Simulation summary

amorphous InGaZnO4 (cooled at 270 K/ps), O atom (neighbours Zn at 1.87 Å (which has 4 O), Zn at 1.93 Å (4 O), In at 2.09 Å (6 O); 2.57 Å from the defect) at interstitial H (charge 0; as H on metal; nearest metals Zn at 1.7 Å, Zn at 1.9 Å, In at 2.7 Å, Ga at 2.9 Å and Ga at 3.1 Å)
functional: HSE06 on r²SCAN geometries
remark: a learned potential made the glass; the structure isn't a minimum in HSE06; this form is never the stable one in HSE06
A_iso(¹⁷O): -14.3 MHz
smallest-magnitude principal value of the ¹⁷O hyperfine tensor: 5.9 MHz
intermediate-magnitude principal value of the ¹⁷O hyperfine tensor: 6.1 MHz
largest-magnitude ¹⁷O A-tensor principal component: -55.0 MHz

amorphous Ga-Zn oxide (Ga:Zn = 5:1), O atom (neighbours Ga at 1.82 Å (which has 5 O), Ga at 1.85 Å (4 O), Zn at 2.14 Å (4 O); 1.62 Å from the defect) at an O vacancy holding one H (charge 0; as H on metal; the missing O was bonded to 2 Ga and 2 Zn; nearest metals Zn at 1.8 Å, Ga at 1.9 Å, Zn at 2.2 Å, Ga at 2.3 Å and Ga at 3.2 Å)
functional: HSE06 on r²SCAN geometries
remark: not checked against measurements; a learned potential made the glass; this form is never the stable one in HSE06
A_iso(¹⁷O): -38.8 MHz
smallest-magnitude principal value of the ¹⁷O hyperfine tensor: -18.3 MHz
intermediate-magnitude principal value of the ¹⁷O hyperfine tensor: -18.8 MHz
largest-magnitude ¹⁷O A-tensor principal component: -79.3 MHz

a-In-Ga-O (cation ratio In:Ga = 2:1), O atom (neighbours Ga at 1.84 Å (which has 5 O), In at 2.08 Å (6 O), In at 2.25 Å (6 O); 2.83 Å from the defect) at interstitial H (charge 0; as H on metal; nearest metals In at 2.1 Å, Ga at 2.7 Å, In at 2.8 Å, In at 3.2 Å and Ga at 3.2 Å)
functional: HSE06 on r²SCAN geometries
remark: a learned potential made the glass; the structure isn't a minimum in HSE06; this form is never the stable one in HSE06
A_iso(¹⁷O): -11.1 MHz
smallest-magnitude principal value of the ¹⁷O hyperfine tensor: -4.4 MHz
intermediate-magnitude principal value of the ¹⁷O hyperfine tensor: -4.5 MHz
largest-magnitude ¹⁷O A-tensor principal component: -24.3 MHz

a-Ga-Zn-O (cation ratio Ga:Zn = 2:1), O atom (neighbours Ga at 1.85 Å (which has 4 O), Zn at 1.91 Å (4 O), Ga at 1.92 Å (5 O); 2.63 Å from the defect) at an O vacancy (charge +1; the missing O was bonded to 3 Ga; nearest metals Ga at 1.9 Å, Ga at 2.1 Å, Ga at 2.4 Å, Ga at 2.8 Å and Zn at 3.1 Å)
functional: DFT-r2SCAN
remark: not checked against measurements; a learned potential made the glass; this form is never the stable one in HSE06
A_iso(¹⁷O): -41.7 MHz
smallest-magnitude principal value of the ¹⁷O hyperfine tensor: -28.8 MHz
intermediate-magnitude principal value of the ¹⁷O hyperfine tensor: -29.2 MHz
largest-magnitude ¹⁷O A-tensor principal component: -67.2 MHz

amorphous In-Ga-Zn-O (In:Ga:Zn = 1:4:1), O atom (neighbours Ga at 1.88 Å (which has 4 O), Ga at 1.94 Å (4 O), Ga at 2.15 Å (5 O); 2.92 Å from the defect) at an O vacancy (charge +1; the missing O was bonded to 3 In and 1 Ga; nearest metals Ga at 1.9 Å, In at 2.3 Å, In at 2.6 Å, In at 2.6 Å and Ga at 3.2 Å)
functional: LAK on r²SCAN geometries
remark: not checked against measurements; a learned potential made the glass; this form is never the stable one in HSE06
A_iso(¹⁷O): -64.7 MHz
smallest-magnitude principal value of the ¹⁷O hyperfine tensor: -54.6 MHz
intermediate-magnitude principal value of the ¹⁷O hyperfine tensor: -54.9 MHz
largest-magnitude ¹⁷O A-tensor principal component: -84.6 MHz

a-Ga-Zn-O (cation ratio Ga:Zn = 1:2), O atom (neighbours Ga at 1.86 Å (which has 5 O), Zn at 1.91 Å (4 O), Zn at 1.94 Å (4 O); 2.46 Å from the defect) at interstitial H (charge 0; as H on metal; nearest metals Zn at 1.8 Å, Zn at 1.8 Å, Zn at 2.0 Å, Zn at 2.6 Å and Ga at 2.8 Å)
functional: LAK on r²SCAN geometries
remark: a learned potential made the glass; the structure isn't a minimum in HSE06; this form is never the stable one in HSE06
A_iso(¹⁷O): -12.7 MHz
smallest-magnitude principal value of the ¹⁷O hyperfine tensor: 0.2 MHz
intermediate-magnitude principal value of the ¹⁷O hyperfine tensor: 0.3 MHz
largest-magnitude ¹⁷O A-tensor principal component: -38.6 MHz

amorphous Ga-Zn oxide (Ga:Zn = 1:5), O atom (neighbours Zn at 1.89 Å (which has 3 O), Zn at 1.99 Å (3 O), Zn at 1.99 Å (4 O), Zn at 2.05 Å (4 O); 2.97 Å from the defect) at an O vacancy (charge +1; the missing O was bonded to 5 Zn; nearest metals Zn at 2.2 Å, Zn at 2.2 Å, Zn at 2.3 Å, Zn at 2.4 Å and Zn at 2.7 Å)
functional: HSE06 on r²SCAN geometries
remark: not checked against measurements; a learned potential made the glass; it may ionize in a larger cell; this form is never the stable one in HSE06
A_iso(¹⁷O): -83.0 MHz
smallest-magnitude principal value of the ¹⁷O hyperfine tensor: -73.0 MHz
intermediate-magnitude principal value of the ¹⁷O hyperfine tensor: -74.0 MHz
largest-magnitude ¹⁷O A-tensor principal component: -102 MHz

amorphous In-Ga-Zn oxide (In:Ga:Zn = 1:1:4), O atom (neighbours Ga at 1.85 Å (which has 3 O), Ga at 1.85 Å (4 O), Zn at 1.99 Å (4 O); 3.13 Å from the defect) at an O vacancy (charge +1; the missing O was bonded to 1 Ga and 2 Zn; nearest metals Ga at 1.8 Å, Zn at 2.0 Å, Zn at 2.3 Å, Zn at 3.1 Å and Zn at 3.1 Å)
functional: LAK on r²SCAN geometries
remark: not checked against measurements; a learned potential made the glass; this form is never the stable one in HSE06
A_iso(¹⁷O): -45.2 MHz
smallest-magnitude principal value of the ¹⁷O hyperfine tensor: -34.8 MHz
intermediate-magnitude principal value of the ¹⁷O hyperfine tensor: -35.2 MHz
largest-magnitude ¹⁷O A-tensor principal component: -65.6 MHz

a-In-Zn-O (cation ratio In:Zn = 1:2), O atom (neighbours Zn at 1.97 Å (which has 4 O), Zn at 2.00 Å (4 O), Zn at 2.02 Å (5 O), In at 2.09 Å (4 O); 3.1 Å from the defect) at an O vacancy (charge +1; the missing O was bonded to 2 In and 2 Zn; nearest metals In at 2.0 Å, Zn at 2.1 Å, In at 2.2 Å, Zn at 2.9 Å and Zn at 3.5 Å)
functional: HSE06 on r²SCAN geometries
remark: not checked against measurements; a learned potential made the glass; it may ionize in a larger cell; this form is never the stable one in HSE06
A_iso(¹⁷O): -45.0 MHz
smallest-magnitude principal value of the ¹⁷O hyperfine tensor: -37.8 MHz
intermediate-magnitude principal value of the ¹⁷O hyperfine tensor: -37.9 MHz
largest-magnitude ¹⁷O A-tensor principal component: -59.4 MHz

amorphous In-Ga-Zn-O (In:Ga:Zn = 4:2:3), O atom (neighbours In at 2.12 Å (which has 5 O), In at 2.16 Å (4 O), In at 2.22 Å (6 O), In at 2.47 Å (6 O); 2.79 Å from the defect) at an O vacancy (charge +1; the missing O was bonded to 3 In and 1 Zn; nearest metals Zn at 2.0 Å, In at 2.1 Å, In at 2.6 Å, In at 3.1 Å and Zn at 3.6 Å)
functional: HSE06 on r²SCAN geometries
remark: not checked against measurements; a learned potential made the glass; it may ionize in a larger cell; this form is never the stable one in HSE06
A_iso(¹⁷O): -127 MHz
smallest-magnitude principal value of the ¹⁷O hyperfine tensor: -113 MHz
intermediate-magnitude principal value of the ¹⁷O hyperfine tensor: -114 MHz
largest-magnitude ¹⁷O A-tensor principal component: -154 MHz

amorphous Ga2O3, O atom (neighbours Ga at 1.83 Å (which has 4 O), Ga at 1.87 Å (4 O), Ga at 2.02 Å (6 O); 2.6 Å from the defect) at interstitial H (charge 0; as unbonded H; nearest metals Ga at 2.6 Å, Ga at 2.9 Å, Ga at 2.9 Å, Ga at 2.9 Å and Ga at 3.0 Å)
functional: HSE06 on r²SCAN geometries
remark: a learned potential made the glass; the structure isn't a minimum in HSE06; this form is never the stable one in HSE06
A_iso(¹⁷O): -10.7 MHz
smallest-magnitude principal value of the ¹⁷O hyperfine tensor: -4.8 MHz
intermediate-magnitude principal value of the ¹⁷O hyperfine tensor: -5.0 MHz
largest-magnitude ¹⁷O A-tensor principal component: -22.3 MHz

amorphous In-Ga oxide (In:Ga = 1:1), O atom (neighbours Ga at 1.87 Å (which has 4 O), Ga at 1.92 Å (4 O), In at 2.32 Å (6 O); 1.72 Å from the defect) at an O vacancy (charge +1; the missing O was bonded to 3 Ga; nearest metals Ga at 1.8 Å, Ga at 2.0 Å, Ga at 2.5 Å, In at 3.4 Å and Ga at 3.9 Å)
functional: LAK on r²SCAN geometries
remark: not checked against measurements; a learned potential made the glass; it may ionize in a larger cell; this form is never the stable one in HSE06
A_iso(¹⁷O): -100 MHz
smallest-magnitude principal value of the ¹⁷O hyperfine tensor: -91.0 MHz
intermediate-magnitude principal value of the ¹⁷O hyperfine tensor: -92.0 MHz
largest-magnitude ¹⁷O A-tensor principal component: -119 MHz

a-In-Ga-O (cation ratio In:Ga = 1:2), O atom (neighbours Ga at 1.85 Å (which has 3 O), Ga at 1.87 Å (4 O), Ga at 2.06 Å (6 O); 2.7 Å from the defect) at an O vacancy (charge +1; the missing O was bonded to 1 In and 2 Ga; nearest metals Ga at 1.5 Å, Ga at 1.9 Å, In at 2.4 Å, Ga at 3.5 Å and Ga at 3.5 Å)
functional: HSE06 on r²SCAN geometries
remark: not checked against measurements; a learned potential made the glass; this form is never the stable one in HSE06
A_iso(¹⁷O): -27.0 MHz
smallest-magnitude principal value of the ¹⁷O hyperfine tensor: -14.0 MHz
intermediate-magnitude principal value of the ¹⁷O hyperfine tensor: -14.3 MHz
largest-magnitude ¹⁷O A-tensor principal component: -52.7 MHz

amorphous In-Ga-Zn oxide (In:Ga:Zn = 3:1:1), O atom (neighbours Zn at 1.95 Å (which has 4 O), In at 2.04 Å (4 O), In at 2.11 Å (6 O); 3.3 Å from the defect) at an O vacancy (charge +1; the missing O was bonded to 2 In and 1 Ga; nearest metals Ga at 1.8 Å, In at 2.0 Å, In at 2.9 Å, In at 3.3 Å and Zn at 3.3 Å)
functional: DFT-r2SCAN
remark: not checked against measurements; a learned potential made the glass; this form is never the stable one in HSE06
A_iso(¹⁷O): -35.5 MHz
smallest-magnitude principal value of the ¹⁷O hyperfine tensor: -27.4 MHz
intermediate-magnitude principal value of the ¹⁷O hyperfine tensor: -27.6 MHz
largest-magnitude ¹⁷O A-tensor principal component: -51.5 MHz

amorphous In-Ga-Zn-O (In:Ga:Zn = 4:1:1), O atom (neighbours In at 2.11 Å (which has 4 O), In at 2.14 Å (5 O), In at 2.29 Å (6 O), In at 2.37 Å (6 O); 2.54 Å from the defect) at an O vacancy (charge +1; the missing O was bonded to 4 In; nearest metals In at 2.2 Å, In at 2.3 Å, In at 2.5 Å, In at 2.7 Å and Ga at 3.3 Å)
functional: LAK on r²SCAN geometries
remark: not checked against measurements; a learned potential made the glass; it may ionize in a larger cell; this form is never the stable one in HSE06
A_iso(¹⁷O): -63.2 MHz
smallest-magnitude principal value of the ¹⁷O hyperfine tensor: -53.4 MHz
intermediate-magnitude principal value of the ¹⁷O hyperfine tensor: -53.7 MHz
largest-magnitude ¹⁷O A-tensor principal component: -82.5 MHz

amorphous In-Ga-Zn-O (In:Ga:Zn = 1:2:1), O atom (neighbours Ga at 1.80 Å (which has 3 O), In at 2.15 Å (5 O), In at 2.25 Å (6 O); 2.72 Å from the defect) at an O vacancy holding one H (charge 0; as H on metal; the missing O was bonded to 1 In, 1 Ga and 1 Zn; nearest metals In at 2.0 Å, Zn at 2.1 Å, Ga at 2.5 Å, Ga at 3.2 Å and Zn at 3.5 Å)
functional: HSE06 on r²SCAN geometries
remark: not checked against measurements; a learned potential made the glass; this form is never the stable one in HSE06
A_iso(¹⁷O): -44.0 MHz
smallest-magnitude principal value of the ¹⁷O hyperfine tensor: -28.4 MHz
intermediate-magnitude principal value of the ¹⁷O hyperfine tensor: -28.9 MHz
largest-magnitude ¹⁷O A-tensor principal component: -74.6 MHz

amorphous Ga-Zn oxide (Ga:Zn = 1:1), O atom (neighbours Ga at 1.92 Å (which has 4 O), Ga at 1.96 Å (3 O), Zn at 1.97 Å (4 O), Zn at 2.07 Å (4 O); 3.31 Å from the defect) at an O vacancy (charge +1; the missing O was bonded to 2 Ga and 1 Zn; nearest metals Ga at 1.9 Å, Zn at 1.9 Å, Ga at 2.5 Å, Zn at 3.0 Å and Ga at 3.4 Å)
functional: HSE06 on r²SCAN geometries
remark: not checked against measurements; a learned potential made the glass; this form is never the stable one in HSE06
A_iso(¹⁷O): -57.5 MHz
smallest-magnitude principal value of the ¹⁷O hyperfine tensor: -46.8 MHz
intermediate-magnitude principal value of the ¹⁷O hyperfine tensor: -47.2 MHz
largest-magnitude ¹⁷O A-tensor principal component: -78.4 MHz

a-In-Zn-O (cation ratio In:Zn = 1:5), O atom (neighbours Zn at 1.96 Å (which has 3 O), Zn at 2.00 Å (3 O), Zn at 2.08 Å (4 O), In at 2.46 Å (6 O), In at 2.63 Å (6 O); 2.84 Å from the defect) with the most spin in its sphere at an O vacancy (charge +1; the missing O was bonded to 4 Zn; nearest metals Zn at 1.8 Å, Zn at 1.9 Å, Zn at 2.0 Å, Zn at 2.5 Å and Zn at 3.2 Å)
functional: LAK on r²SCAN geometries
remark: not checked against measurements; a learned potential made the glass; this form is never the stable one in HSE06
A_iso(¹⁷O): -61.5 MHz
smallest-magnitude principal value of the ¹⁷O hyperfine tensor: -44.8 MHz
intermediate-magnitude principal value of the ¹⁷O hyperfine tensor: -45.2 MHz
largest-magnitude ¹⁷O A-tensor principal component: -94.4 MHz

amorphous In-Ga-Zn-O (In:Ga:Zn = 3:1:2), O atom (neighbours Zn at 2.00 Å (which has 4 O), In at 2.13 Å (5 O), In at 2.14 Å (6 O); H at 2.27 Å; 2.27 Å from the defect) at interstitial H (charge 0; as H on metal; nearest metals Zn at 1.9 Å, In at 2.1 Å, In at 2.4 Å, Zn at 2.8 Å and In at 3.3 Å)
functional: HSE06 on r²SCAN geometries
remark: a learned potential made the glass; the structure isn't a minimum in HSE06; this form is never the stable one in HSE06
A_iso(¹⁷O): -37.0 MHz
smallest-magnitude principal value of the ¹⁷O hyperfine tensor: -6.0 MHz
intermediate-magnitude principal value of the ¹⁷O hyperfine tensor: -7.0 MHz
largest-magnitude ¹⁷O A-tensor principal component: -98.0 MHz

amorphous In-Ga-Zn oxide (In:Ga:Zn = 1:3:2), O atom (neighbours Ga at 1.88 Å (which has 4 O), Zn at 2.05 Å (4 O), Zn at 2.10 Å (5 O), Zn at 2.14 Å (5 O); 2.47 Å from the defect) at an O vacancy (charge +1; the missing O was bonded to 3 Ga; nearest metals Ga at 1.7 Å, Ga at 1.7 Å, Zn at 3.1 Å, Ga at 3.3 Å and Zn at 3.3 Å)
functional: LAK on r²SCAN geometries
remark: not checked against measurements; a learned potential made the glass; this form is never the stable one in HSE06
A_iso(¹⁷O): -49.9 MHz
smallest-magnitude principal value of the ¹⁷O hyperfine tensor: -39.5 MHz
intermediate-magnitude principal value of the ¹⁷O hyperfine tensor: -40.4 MHz
largest-magnitude ¹⁷O A-tensor principal component: -69.8 MHz

amorphous In-Ga-Zn-O (In:Ga:Zn = 2:1:3), O atom (neighbours Zn at 1.91 Å (which has 3 O), Zn at 1.92 Å (5 O), Zn at 1.96 Å (5 O), Zn at 2.36 Å (4 O); 2.6 Å from the defect) at interstitial H (charge 0; as H on metal; nearest metals Zn at 1.7 Å, Zn at 1.8 Å, Zn at 2.1 Å, Zn at 3.5 Å and Ga at 3.5 Å)
functional: DFT-r2SCAN
remark: a learned potential made the glass; the structure isn't a minimum in HSE06; this form is never the stable one in HSE06
A_iso(¹⁷O): -20.0 MHz
smallest-magnitude principal value of the ¹⁷O hyperfine tensor: -0.1 MHz
intermediate-magnitude principal value of the ¹⁷O hyperfine tensor: -0.2 MHz
largest-magnitude ¹⁷O A-tensor principal component: -59.6 MHz

amorphous In-Ga-Zn-O (In:Ga:Zn = 5:1:6), O atom (neighbours Zn at 2.02 Å (which has 4 O), In at 2.08 Å (5 O), In at 2.33 Å (4 O), In at 2.36 Å (6 O); 4.62 Å from the defect) at an O vacancy holding one H (charge 0; as H on metal; the missing O was bonded to 3 In and 1 Zn; nearest metals Zn at 1.9 Å, In at 2.5 Å, Zn at 2.6 Å, In at 2.6 Å and In at 2.8 Å)
functional: LAK on r²SCAN geometries
remark: not checked against measurements; a learned potential made the glass; the structure isn't a minimum in HSE06; it may ionize in a larger cell; this form is never the stable one in HSE06
A_iso(¹⁷O): -83.0 MHz
smallest-magnitude principal value of the ¹⁷O hyperfine tensor: -76.0 MHz
intermediate-magnitude principal value of the ¹⁷O hyperfine tensor: -76.0 MHz
largest-magnitude ¹⁷O A-tensor principal component: -97.0 MHz

amorphous In-Ga oxide (In:Ga = 1:5), O atom (neighbours Ga at 1.83 Å (which has 4 O), Ga at 1.90 Å (5 O), Ga at 1.98 Å (6 O); 2.98 Å from the defect) at an O vacancy holding two H (charge +1; as H2; the missing O was bonded to 3 Ga; nearest metals Ga at 2.2 Å, Ga at 2.2 Å, Ga at 2.5 Å, In at 3.5 Å and Ga at 3.7 Å)
functional: DFT-r2SCAN
remark: not checked against measurements; a learned potential made the glass; it may ionize in a larger cell; this form is never the stable one in HSE06
A_iso(¹⁷O): -51.2 MHz
smallest-magnitude principal value of the ¹⁷O hyperfine tensor: -45.5 MHz
intermediate-magnitude principal value of the ¹⁷O hyperfine tensor: -45.6 MHz
largest-magnitude ¹⁷O A-tensor principal component: -62.6 MHz

amorphous In-Ga-Zn-O (In:Ga:Zn = 2:1:2), O atom (neighbours Zn at 1.90 Å (which has 3 O), In at 2.07 Å (5 O), In at 2.07 Å (4 O); 3.07 Å from the defect) at an O vacancy (charge +1; the missing O was bonded to 1 In and 3 Zn; nearest metals Zn at 1.6 Å, Zn at 1.9 Å, In at 2.5 Å, Zn at 3.2 Å and Zn at 3.5 Å)
functional: DFT-r2SCAN
remark: not checked against measurements; a learned potential made the glass; this form is never the stable one in HSE06
A_iso(¹⁷O): -25.6 MHz
smallest-magnitude principal value of the ¹⁷O hyperfine tensor: -19.1 MHz
intermediate-magnitude principal value of the ¹⁷O hyperfine tensor: -19.5 MHz
largest-magnitude ¹⁷O A-tensor principal component: -38.2 MHz